Calculated properties

Task: estimate the r2SCAN meta-GGA result for Ca2YP in I4/mmm.
Answer: formation enthalpy -0.7 eV atom⁻¹

Task: estimate the r²SCAN+rVV10 result for AlZn3As3 in No. 20.
Answer: formation enthalpy -0.3 eV atom⁻¹

Task: estimate the r²SCANh result for NbCuO3 in No. 161.
Answer: formation enthalpy -2.1 eV atom⁻¹

Q: What does r2SCAN meta-GGA give for Mo3N in No. 182?
A: The formation enthalpy is -0.2 eV atom⁻¹.

Q: What does r2SCAN meta-GGA give for Ni9CoTh2 in No. 71?
A: The formation enthalpy is -0.3 eV atom⁻¹.

Q: What does r²SCAN+U give for GaTiO3 in P21/m?
A: The formation enthalpy is -2.6 eV atom⁻¹.

Task: estimate the r2SCAN meta-GGA result for Ru4Ta3 in No. 148.
Answer: formation enthalpy -0.3 eV atom⁻¹

Q: What does r²SCAN+rVV10 give for La7As8 in P-1?
A: The formation enthalpy is -1.7 eV atom⁻¹.

Q: What does r2SCAN meta-GGA give for TaLi2O3 in No. 7?
A: The formation enthalpy is -2.6 eV atom⁻¹.

Task: estimate the r²SCAN+rVV10 result for TlCsGe2Te3 in No. 198.
Answer: formation enthalpy -0.4 eV atom⁻¹

Task: estimate the r2SCAN meta-GGA result for Zr2FeMnY2Ca2O12 in No. 9.
Answer: formation enthalpy -3.2 eV atom⁻¹

Task: estimate the r²SCAN+rVV10 result for BiGeNbSe6 in No. 1.
Answer: formation enthalpy -0.5 eV atom⁻¹